Computed values

According to PET-OMat-S (machine-learned potential), trigonal BaMgPd₂Zn₂ (P3̄m1, #164) (-0.5% isotropic strain within the (112̄0) plane) (remark: without LO-TO splitting) has a highest Γ-point phonon frequency of 227 cm-1.
At the GAM level, Ga2SnTe (I-42d) (remark: without LO-TO splitting) shows a highest Γ-point phonon frequency of 212 cm-1.
At the DFT-PBEsol level, trigonal In₃Al₃Sb₂As₄ (P3m1, #156) (remark: without LO-TO splitting) shows a highest Γ-point phonon frequency of 361 cm-1.
At the r2SCAN+D3(BJ) level, trigonal Hf₂ZrS₄Se₂ (P3m1, #156) (remark: without LO-TO splitting) shows a highest Γ-point phonon frequency of 336 cm-1.
According to rVV10, monoclinic SnGe₃Se₃Te (Pm, #6) (-2.4% isotropic strain within the (001) plane) (remark: without LO-TO splitting) has a highest Γ-point phonon frequency of 204 cm-1.
According to optB86b-vdW, tetragonal HfPS (P4/nmm, #129) (remark: without LO-TO splitting) has a highest Γ-point phonon frequency of 359 cm-1.
At the DFT-PBEsol level, HfNb3C2P2 (P3m1) (remark: without LO-TO splitting) shows a highest Γ-point phonon frequency of 622 cm-1.
According to vdW-DF3-opt1, Sc2PbTiO6 (R3) (remark: without LO-TO splitting) has a highest Γ-point phonon frequency of 680 cm-1.
According to PET-OMAD-S+D3(BJ) (machine-learned potential), rhombohedral RbKBaSrCl₆ (R3, #146) (remark: without LO-TO splitting) has a highest Γ-point phonon frequency of 231 cm-1.
According to MACE-MPA-0 (machine-learned potential), triclinic LaLu₃S₈ (P1, #1) (remark: without LO-TO splitting) has a highest Γ-point phonon frequency of 489 cm-1.
At the DFT-r2SCAN level, monoclinic K₄AuBr₂Cl (P2/m, #10) (remark: without LO-TO splitting) shows a highest Γ-point phonon frequency of 150 cm-1.
At the DFT-r2SCAN level, A15 V3Si (Pm-3n) (-3% uniaxial strain along [110], other dimensions held) (remark: without LO-TO splitting) shows a highest Γ-point phonon frequency of 386 cm-1.
At the SevenNet-0 (machine-learned potential) level, tetragonal Sr₂BaCd (P4mm, #99) (remark: without LO-TO splitting) shows a highest Γ-point phonon frequency of 85 cm-1.
At the DFT-PBEsol level, hexagonal Mo₃Rh₂Co (P6̄m2, #187) (remark: without LO-TO splitting) shows a highest Γ-point phonon frequency of 242 cm-1.
At the PET-OMat-S (machine-learned potential) level, tetragonal NiCo₂Cd₃ (P4/mmm, #123) (remark: without LO-TO splitting) shows a highest Γ-point phonon frequency of 202 cm-1.
According to DFT-r2SCAN, rhombohedral CdZnTe₂ (R3m, #160) (remark: without LO-TO splitting) has a highest Γ-point phonon frequency of 184 cm-1.
According to MACE-MPA-0 (machine-learned potential), PdCu4 (I4/m) (+0.75% uniaxial strain along [001]) (remark: without LO-TO splitting) has a highest Γ-point phonon frequency of 206 cm-1.
At the MACE-MPA-0+D3(BJ) (machine-learned potential) level, rhombohedral Cd₂Mg₅O₇ (R3m, #160) (remark: without LO-TO splitting) shows a highest Γ-point phonon frequency of 611 cm-1.
At the DFT-r2SCAN level, monoclinic CaPb₂SnTe₄ (P2/m, #10) (remark: without LO-TO splitting) shows a highest Γ-point phonon frequency of 167 cm-1.
According to DFT-r2SCAN, cubic WFeCoSi (F4̄3m, #216) (remark: without LO-TO splitting) has a highest Γ-point phonon frequency of 300 cm-1.
According to HSE06+D3(BJ), monoclinic PbMnBr₂I₂ (C2/m, #12) (remark: without LO-TO splitting) has a highest Γ-point phonon frequency of 168 cm-1.
According to DFT-r2SCAN, cubic spinel cadmium indium oxide (uniaxially strained by +1% along [001], zero transverse strain) (remark: without LO-TO splitting) has a highest Γ-point phonon frequency of 593 cm-1.
At the DFT-PBEsol level, hexagonal TiPdAl (P6̄2m, #189) (remark: without LO-TO splitting) shows a highest Γ-point phonon frequency of 330 cm-1.
According to SevenNet-0 (machine-learned potential), cubic Sr₆SnPbNF (F4̄3m, #216) (lattice fixed to that of Ca₆SnPbNF) (remark: without LO-TO splitting) has a highest Γ-point phonon frequency of 417 cm-1.